- LiBi2TaS6 (R3): r2SCAN meta-GGA quadrupole coupling size (Ta) 444 MHz, highest NQR line (Ta) 95.1 MHz
- HfVRh4Zn2 (P4/mmm): r2SCAN meta-GGA quadrupole coupling size (V) 0.517 MHz, highest NQR line (V) 0.111 MHz, field gradient Vzz (Rh) 0.44 ×10²¹ V/m², field gradient's asymmetry (Rh) 0.85
- ZnTiWO6 (P-31c): r2SCAN meta-GGA quadrupole coupling size (O) 2.02 MHz, highest NQR line (O) 0.583 MHz
- NaBaFeH6 (F-43m): r2SCAN meta-GGA quadrupole coupling size (Ba) 8.02 MHz, highest NQR line (Ba) 4.01 MHz, field gradient Vzz (Fe) -16.5 ×10²¹ V/m², field gradient's asymmetry (Fe) 0.00, field gradient Vzz (H) 0.88 ×10²¹ V/m², field gradient's asymmetry (H) 0.29
- RbTaTeO6 (P-31c): r2SCAN meta-GGA quadrupole coupling size (O) 5.78 MHz, highest NQR line (O) 1.73 MHz
- Sc2Pd2In (P4/mbm): r2SCAN meta-GGA quadrupole coupling size (Pd) 179 MHz, highest NQR line (Pd) 53.6 MHz, field gradient Vzz (In) 11.2 ×10²¹ V/m², field gradient's asymmetry (In) 0.00, quadrupole coupling size (In) 209 MHz, highest NQR line (In) 34.9 MHz
- Ni9GaAs2 (P4/mmm): r2SCAN meta-GGA quadrupole coupling size (As) 5.06 MHz, highest NQR line (As) 2.53 MHz
- YCo2NiB (P4/mmm): r2SCAN meta-GGA quadrupole coupling size (B) 0.115 MHz, highest NQR line (B) 0.066 MHz
- Pt5GeAs (P4/mmm): r2SCAN meta-GGA quadrupole coupling size (As) 14.3 MHz, highest NQR line (As) 7.17 MHz
- Cu6TaNbTe8 (P-4m2): r2SCAN+rVV10 quadrupole coupling size (Nb) 0.241 MHz, highest NQR line (Nb) 0.040 MHz
- CsZrPS5 (P-1): r2SCAN+rVV10 quadrupole coupling size (Zr) 15.6 MHz, highest NQR line (Zr) 4.40 MHz, field gradient Vzz (P) -3.04 ×10²¹ V/m², field gradient's asymmetry (P) 0.65
- NbPt9Cu2 (P4/mmm): r2SCAN meta-GGA quadrupole coupling size (Cu) 2.52 MHz, highest NQR line (Cu) 1.26 MHz
- Sr3MgIn (Cmcm): r2SCAN meta-GGA quadrupole coupling size (In) 43.1 MHz, highest NQR line (In) 7.16 MHz
- K2AsOF5 (I4mm): r2SCAN meta-GGA quadrupole coupling size (As) 113 MHz, highest NQR line (As) 56.3 MHz, field gradient Vzz (O) 15.4 ×10²¹ V/m², field gradient's asymmetry (O) 0.00, quadrupole coupling size (O) 9.51 MHz, highest NQR line (O) 2.85 MHz
- Aurivillius-phase strontium bismuth niobate (Cmc21): r2SCAN meta-GGA quadrupole coupling size (Bi) 493 MHz, highest NQR line (Bi) 80.8 MHz, field gradient Vzz (Nb) -6.01 ×10²¹ V/m², field gradient's asymmetry (Nb) 0.89, quadrupole coupling size (Nb) 46.5 MHz, highest NQR line (Nb) 7.23 MHz
- Na2NiMnO4 (P2/m): r2SCAN+U quadrupole coupling size (Mn) 48.5 MHz, highest NQR line (Mn) 14.2 MHz
- C14H14ClNO4 (Cc): r2SCAN+rVV10 quadrupole coupling size (Cl) 67.8 MHz, highest NQR line (Cl) 34.0 MHz
- C16H14Cl2Cu2N2O2 (P21/c): r2SCAN+rVV10 quadrupole coupling size (Cu) 31.2 MHz, highest NQR line (Cu) 15.7 MHz, field gradient Vzz (O) -17.7 ×10²¹ V/m², field gradient's asymmetry (O) 0.17, quadrupole coupling size (O) 10.9 MHz, highest NQR line (O) 3.26 MHz
- LuGaO3 (P63/mmc): r2SCAN meta-GGA quadrupole coupling size (Ga) 37.8 MHz, highest NQR line (Ga) 18.9 MHz
- BaAg2VSeS3 (P1): r2SCAN meta-GGA quadrupole coupling size (V) 5.52 MHz, highest NQR line (V) 1.18 MHz, field gradient Vzz (Se) -8.98 ×10²¹ V/m², field gradient's asymmetry (Se) 0.73
- RbCrVS3 (P21/m): r2SCAN meta-GGA quadrupole coupling size (Cr) 8.05 MHz, highest NQR line (Cr) 4.35 MHz, field gradient Vzz (V) 3.04 ×10²¹ V/m², field gradient's asymmetry (V) 0.30, quadrupole coupling size (V) 3.82 MHz, highest NQR line (V) 0.812 MHz
- C10H10Br2Cl4N2O2U (C2/m): r2SCAN+rVV10 quadrupole coupling size (Br) 583 MHz, highest NQR line (Br) 294 MHz
- SrMnRhO6 (P312): r2SCAN meta-GGA quadrupole coupling size (Mn) 8.08 MHz, highest NQR line (Mn) 2.42 MHz, field gradient Vzz (Rh) 3.84 ×10²¹ V/m², field gradient's asymmetry (Rh) 0.00, field gradient Vzz (O) 5.17 ×10²¹ V/m², field gradient's asymmetry (O) 0.63
- C10H6BrN3S (P-1): r2SCAN+rVV10 quadrupole coupling size (Br) 595 MHz, highest NQR line (Br) 298 MHz
- Cs2BaCdBr6 (P21/c): r2SCAN+rVV10 quadrupole coupling size (Ba) 5.69 MHz, highest NQR line (Ba) 3.26 MHz, field gradient Vzz (Cd) -0.58 ×10²¹ V/m², field gradient's asymmetry (Cd) 0.84
- Ba2MnAu3Sb4 (P-4m2): r2SCAN+rVV10 quadrupole coupling size (Mn) 5.45 MHz, highest NQR line (Mn) 1.63 MHz
- C14H15ClN4O (P-1): r2SCAN+rVV10 quadrupole coupling size (Cl) 68.3 MHz, highest NQR line (Cl) 34.4 MHz
- Sr2TbCu2GaO7 (Ima2): r2SCAN+U quadrupole coupling size (Cu) 52.2 MHz, highest NQR line (Cu) 26.1 MHz, field gradient Vzz (Ga) -9.28 ×10²¹ V/m², field gradient's asymmetry (Ga) 0.19, quadrupole coupling size (Ga) 38.4 MHz, highest NQR line (Ga) 19.3 MHz
- Mg2Ir4In2B (I4/mmm): r2SCAN meta-GGA quadrupole coupling size (In) 102 MHz, highest NQR line (In) 17.0 MHz, field gradient Vzz (B) 2.19 ×10²¹ V/m², field gradient's asymmetry (B) 0.00, quadrupole coupling size (B) 2.15 MHz, highest NQR line (B) 1.07 MHz
- ScCo2Zn4 (I4/mmm): r2SCAN meta-GGA quadrupole coupling size (Zn) 13.5 MHz, highest NQR line (Zn) 4.02 MHz
- Sr6MnIn(BO3)6 (P-1): r2SCAN+U quadrupole coupling size (In) 73.9 MHz, highest NQR line (In) 11.4 MHz
- NaLi3FeH6 (R-3m): r2SCAN meta-GGA quadrupole coupling size (Li) 0.343 MHz, highest NQR line (Li) 0.174 MHz, field gradient Vzz (Fe) -0.36 ×10²¹ V/m², field gradient's asymmetry (Fe) 0.00, field gradient Vzz (H) 0.75 ×10²¹ V/m², field gradient's asymmetry (H) 0.31